We ran PBEsol on ordered YIn1.5Al0.5N3 (space group Cm) (remark: doubtful) and found that its hole mass (harmonic mean over directions) is 0.705 m_e.
We ran PBE+D3(BJ) on ordered Mg0.5Zn0.5Cl2 (space group C2/m) (-0.8% biaxial strain in the (100) plane) (remark: doubtful) and found that its hole mass (harmonic mean over directions) is 1.337 m_e.
When MgZn6O7 (space group R3m) (+3% biaxial strain in the (0001) plane) is calculated with PBEsol+D3(BJ), the hole mass (harmonic mean over directions) is 0.576 m_e.
We ran revPBE on In2GeSiO7 (space group Cm) (remark: doubtful) and found that its hole mass (harmonic mean over directions) is 2.474 m_e.